Crystal  Symmetry  System  Theory  Remark  Result
indium monophosphide  -  As dopant on an In site, neutral, defect concentration 1 × 10²⁰ cm⁻³  HSE06 (partly with r²SCAN force constants) + T-matrix and Boltzmann transport  the same calculation in r2SCAN missed its lab check; from a small supercell, whose images affect the defect strongly  lattice thermal conductivity κL at 300 K in the mass-only approximation for defect scattering 53.8 W/(m K); lattice thermal conductivity κL at 300 K including only the force-constant perturbation of the defect 19.4 W/(m K)
3C-SiC  F-43m  Sb on Si's site, charge +1, no free-carrier scattering, 1e20 defects/cm³  r²SCAN + T-matrix and Boltzmann transport  this method missed its lab check on dopants that give free carriers; the defect's scattering is probably a little low; may not be converged in the phonon mesh  κ_lat at 300 K with boundary scattering (L = 20 nm) 30.6 W/(m K); κ_lat at 300 K with boundary scattering (L = 100 nm) 67.0 W/(m K); κ_lat at 300 K with boundary scattering (L = 1000 nm) 106 W/(m K)
indium mononitride  -  Sn dopant on an In site, defect charge +1, conc. 1E20 cm-3, w/o free-carrier scattering, directional avg.  HSE06 (partly with r²SCAN force constants) + T-matrix and Boltzmann transport  the same calculation in r2SCAN missed its lab check on dopants that give free carriers; the defect's scattering is probably a little low  lattice thermal conductivity κL at 300 K including only the force-constant perturbation of the defect 106 W/(m K)
diamond (carbon)  -  B in an interstitial position, defect charge +1, carrier-phonon scattering not included  r²SCAN + T-matrix and Boltzmann transport  this method missed its lab check on dopants that give free carriers; rough, as it's largely extrapolated to long waves  lattice thermal conductivity (LTC) with 1 × 10^21 defects/cm^3 at T = 300 K 198 W/(m K)
wurtzite AlN  P63mc  P on N's site, neutral, 1e20 defects/cm³  PBEsol (partly with r²SCAN force constants) + T-matrix and Boltzmann transport  the same calculation in r2SCAN missed its lab check  lattice thermal conductivity perpendicular to the c axis at 300 K 166 W/(m K); lattice thermal conductivity along the c axis at 300 K 159 W/(m K)
tetragonal rutile tin(IV) oxide  -  Na dopant on a Sn site, defect charge -3, conc. 1E20 cm-3, w/o free-carrier scattering, directional avg.  HSE06 (partly with r²SCAN force constants) + T-matrix and Boltzmann transport  the same calculation in r2SCAN missed its lab check on dopants that give free carriers; the change in the bonds probably reaches beyond the atoms calculated  lattice thermal conductivity κL at 300 K in the mass-only approximation for defect scattering 41.2 W/(m K)
zinc-blende BP  F-43m  In on B's site, neutral, 1e20 defects/cm³  r²SCAN + T-matrix and Boltzmann transport  this method missed its lab check  κ_lat at 300 K with boundary scattering (L = 20 nm) 26.0 W/(m K); κ_lat at 300 K with boundary scattering (L = 100 nm) 55.7 W/(m K); κ_lat at 300 K with boundary scattering (L = 1000 nm) 86.6 W/(m K)
gallium monoarsenide  -  P dopant on a Ga site, q = +1, S = 1/2, n_def = 1 × 10²⁰ cm⁻³, no scattering by free electrons or holes  r²SCAN + T-matrix and Boltzmann transport  this method missed its lab check on dopants that give free carriers; leaves out scattering by the defect's spin or reorientation  lattice thermal conductivity κL at 300 K in the mass-only approximation for defect scattering 38.0 W/(m K)